DFT results

(NH4)2PdCl6 (P21/c)
functional: r2SCAN+rVV10
electron density of states mass: 1.2 m_e
effective density of conduction states at 300 K: 3.3e+19 per cm³
distance to the next conduction band: 0.00 eV
hole mass: 2.1 m_e
hole density of states mass: 4.3 m_e
effective density of valence states at 300 K: 2.2e+20 per cm³

K2TaI2Br4 (P-1)
functional: r2SCAN+rVV10
electron density of states mass: 3.1 m_e
effective density of conduction states at 300 K: 1.3e+20 per cm³
distance to the next conduction band of its spin: 0.06 eV
hole mass: 4.4 m_e
hole density of states mass: 5.4 m_e
effective density of valence states at 300 K: 3.2e+20 per cm³

Ni2ScSbO6 (R3)
functional: r2SCAN+U
electron density of states mass: 0.40 m_e
effective density of conduction states at 300 K: 6.2e+18 per cm³
distance to the next conduction band of its spin: 0.63 eV
distance to the conduction bottom of the other spin: 0.02 eV
hole mass: 6.1 m_e
hole density of states mass: 15 m_e

Cs3CeY2S6 (C2/m)
functional: r2SCAN+rVV10
electron density of states mass: 0.88 m_e
effective density of conduction states at 300 K: 2.1e+19 per cm³
distance to the next conduction band of its spin: 0.33 eV
distance to the conduction bottom of the other spin: 0.05 eV
hole density of states mass: 20 m_e
effective density of valence states at 300 K: 2.3e+21 per cm³

Sr3TeO4Br2 (Amm2)
functional: DFT-r2SCAN
electron density of states mass: 1.3 m_e
effective density of conduction states at 300 K: 3.7e+19 per cm³
distance to the next conduction band: 0.37 eV
hole mass: 3.4 m_e
hole density of states mass: 5.0 m_e
effective density of valence states at 300 K: 2.8e+20 per cm³

Lu2MgCrO6 (P-1)
functional: r2SCAN+U
electron density of states mass: 8.0 m_e
effective density of conduction states at 300 K: 5.6e+20 per cm³
distance to the next conduction band of its spin: 1.53 eV
hole mass: 5.7 m_e
hole density of states mass: 8.9 m_e
effective density of valence states at 300 K: 6.7e+20 per cm³

Na3PaF8 (I4/mmm)
functional: DFT-r2SCAN
electron density of states mass: 50 m_e
effective density of conduction states at 300 K: 8.8e+21 per cm³
distance to the next conduction band: 0.00 eV
hole mass: 3.9 m_e
hole density of states mass: 5.1 m_e
effective density of valence states at 300 K: 2.9e+20 per cm³

K2PtTeSe (Imm2)
functional: r2SCAN+rVV10
electron density of states mass: 2.2 m_e
effective density of conduction states at 300 K: 8.1e+19 per cm³
distance to the next conduction band: 2.20 eV
hole mass: 1.6 m_e
hole density of states mass: 2.7 m_e
effective density of valence states at 300 K: 1.1e+20 per cm³

Mg2CdSnCl8 (P2/m)
functional: r2SCAN+rVV10
electron density of states mass: 1.0 m_e
effective density of conduction states at 300 K: 2.5e+19 per cm³
distance to the next conduction band: 0.71 eV
hole mass: 1.1 m_e
hole density of states mass: 2.4 m_e
effective density of valence states at 300 K: 9.3e+19 per cm³

KAcTe2 (P6_3/mmc)
functional: r2SCAN+rVV10
electron density of states mass: 1.2 m_e
effective density of conduction states at 300 K: 3.5e+19 per cm³
distance to the next conduction band: 0.25 eV
hole mass: 0.86 m_e
hole density of states mass: 3.5 m_e
effective density of valence states at 300 K: 1.6e+20 per cm³

Sr2InMoO6 (I4/mmm)
functional: r2SCAN+U
electron density of states mass: 4.0 m_e
effective density of conduction states at 300 K: 2e+20 per cm³
distance to the next conduction band of its spin: 0.14 eV
hole mass: 5.8 m_e
hole density of states mass: 5.8 m_e
effective density of valence states at 300 K: 3.5e+20 per cm³

BaInP (P3m1)
functional: r2SCAN+rVV10
electron density of states mass: 1.8 m_e
effective density of conduction states at 300 K: 6e+19 per cm³
distance to the next conduction band: 0.56 eV
hole mass: 0.32 m_e
hole density of states mass: 0.54 m_e
effective density of valence states at 300 K: 1e+19 per cm³

Y3Si5ON9 (Pbcm)
functional: DFT-r2SCAN
electron density of states mass: 1.1 m_e
effective density of conduction states at 300 K: 2.7e+19 per cm³
distance to the next conduction band: 0.06 eV
hole mass: 1.0 m_e
hole density of states mass: 1.0 m_e
effective density of valence states at 300 K: 2.5e+19 per cm³

C9H13N3O5 (P2_1)
functional: r2SCAN+rVV10
electron density of states mass: 12 m_e
effective density of conduction states at 300 K: 9.9e+20 per cm³
distance to the next conduction band: 0.00 eV
hole mass: 16 m_e
hole density of states mass: 12 m_e
effective density of valence states at 300 K: 1.1e+21 per cm³

Rb2KPuF6 (C2/m)
functional: DFT-r2SCAN
electron density of states mass: 28 m_e
effective density of conduction states at 300 K: 3.8e+21 per cm³
distance to the next conduction band of its spin: 0.05 eV
distance to the conduction bottom of the other spin: 0.42 eV
hole density of states mass: 30 m_e
effective density of valence states at 300 K: 4.1e+21 per cm³

C4H6N4O7 (P-1)
functional: r2SCAN+rVV10
electron density of states mass: 16 m_e
effective density of conduction states at 300 K: 1.6e+21 per cm³
distance to the next conduction band: 0.00 eV
hole density of states mass: 19 m_e
effective density of valence states at 300 K: 2.1e+21 per cm³
distance to the next valence band: 0.21 eV

Tl3Nd3NpS8 (R-3m)
functional: r2SCAN+rVV10
electron density of states mass: 5.3 m_e
effective density of conduction states at 300 K: 3e+20 per cm³
distance to the next conduction band of its spin: 0.03 eV
hole mass: 0.43 m_e
hole density of states mass: 0.45 m_e
effective density of valence states at 300 K: 7.6e+18 per cm³

NiMnV2O7 (C2)
functional: r2SCAN+U
electron density of states mass: 5.5 m_e
effective density of conduction states at 300 K: 3.2e+20 per cm³
distance to the next conduction band of its spin: 0.04 eV
hole mass: 12 m_e
hole density of states mass: 11 m_e
effective density of valence states at 300 K: 9.2e+20 per cm³

LiBaAlAs2 (C2/m)
functional: DFT-r2SCAN
electron density of states mass: 0.83 m_e
effective density of conduction states at 300 K: 1.9e+19 per cm³
distance to the next conduction band: 0.76 eV
hole mass: 0.53 m_e
hole density of states mass: 1.4 m_e
effective density of valence states at 300 K: 4.2e+19 per cm³

Fr3LaNb2O8 (P-3m1)
functional: DFT-r2SCAN
electron density of states mass: 0.41 m_e
effective density of conduction states at 300 K: 6.5e+18 per cm³
distance to the next conduction band: 0.08 eV
hole mass: 5.9 m_e
hole density of states mass: 13 m_e
effective density of valence states at 300 K: 1.2e+21 per cm³

SrCaNiF6 (P-31c)
functional: r2SCAN+U
electron density of states mass: 25 m_e
effective density of conduction states at 300 K: 3.2e+21 per cm³
distance to the next conduction band of its spin: 0.00 eV
distance to the conduction bottom of the other spin: 0.43 eV
hole density of states mass: 30 m_e
effective density of valence states at 300 K: 4.2e+21 per cm³

FePaOsO6 (C2/c)
functional: r2SCAN+U
electron density of states mass: 1.4 m_e
effective density of conduction states at 300 K: 4.2e+19 per cm³
distance to the next conduction band of its spin: 0.15 eV
distance to the conduction bottom of the other spin: 1.62 eV
hole mass: 6.0 m_e
hole density of states mass: 7.0 m_e

RbSbP2S6 (P2_1)
functional: r2SCAN+rVV10
electron density of states mass: 2.4 m_e
effective density of conduction states at 300 K: 9.6e+19 per cm³
distance to the next conduction band: 0.24 eV
hole mass: 2.2 m_e
hole density of states mass: 2.1 m_e
effective density of valence states at 300 K: 7.5e+19 per cm³

YAuTe2 (P-42_1m)
functional: r2SCAN+rVV10
electron density of states mass: 0.30 m_e
effective density of conduction states at 300 K: 4.1e+18 per cm³
distance to the next conduction band: 0.86 eV
hole mass: 0.36 m_e
hole density of states mass: 0.61 m_e
effective density of valence states at 300 K: 1.2e+19 per cm³

KIO3 (R3)
functional: DFT-r2SCAN
electron density of states mass: 1.2 m_e
effective density of conduction states at 300 K: 3.1e+19 per cm³
distance to the next conduction band: 0.00 eV
hole mass: 1.4 m_e
hole density of states mass: 1.3 m_e
effective density of valence states at 300 K: 3.9e+19 per cm³

NdTeCl (P4/nmm)
functional: r2SCAN+rVV10
electron density of states mass: 0.42 m_e
effective density of conduction states at 300 K: 6.8e+18 per cm³
distance to the next conduction band: 1.32 eV
hole mass: 0.42 m_e
hole density of states mass: 1.1 m_e
effective density of valence states at 300 K: 2.9e+19 per cm³

NaCa2ScCl8 (P2/m)
functional: r2SCAN+rVV10
electron density of states mass: 16 m_e
effective density of conduction states at 300 K: 1.6e+21 per cm³
distance to the next conduction band: 0.00 eV
hole mass: 8.5 m_e
hole density of states mass: 11 m_e
effective density of valence states at 300 K: 8.9e+20 per cm³

LaCrF6 (Fm-3m)
functional: r2SCAN+U
electron density of states mass: 28 m_e
effective density of conduction states at 300 K: 3.6e+21 per cm³
distance to the next conduction band of its spin: 0.00 eV
hole mass: 15 m_e
hole density of states mass: 36 m_e
effective density of valence states at 300 K: 5.4e+21 per cm³

K2TlGaBr4 (P2/m)
functional: r2SCAN+rVV10
electron density of states mass: 0.49 m_e
effective density of conduction states at 300 K: 8.6e+18 per cm³
distance to the next conduction band: 0.64 eV
hole mass: 4.4 m_e
hole density of states mass: 8.5 m_e
effective density of valence states at 300 K: 6.2e+20 per cm³

MgMn5O9F (P1)
functional: r2SCAN+U
electron density of states mass: 2.2 m_e
effective density of conduction states at 300 K: 7.9e+19 per cm³
distance to the next conduction band of its spin: 0.15 eV
distance to the conduction bottom of the other spin: 0.48 eV
hole mass: 16 m_e
hole density of states mass: 16 m_e

LaRhO3 (Imma)
functional: DFT-r2SCAN
electron density of states mass: 4.1 m_e
effective density of conduction states at 300 K: 2.1e+20 per cm³
distance to the next conduction band: 0.13 eV
hole mass: 2.2 m_e
hole density of states mass: 4.1 m_e
effective density of valence states at 300 K: 2.1e+20 per cm³

Li4MnH6 (Im-3m)
functional: DFT-r2SCAN
electron density of states mass: 12 m_e
effective density of conduction states at 300 K: 1.1e+21 per cm³
distance to the next conduction band of its spin: 0.60 eV
hole mass: 15 m_e
hole density of states mass: 15 m_e
effective density of valence states at 300 K: 1.4e+21 per cm³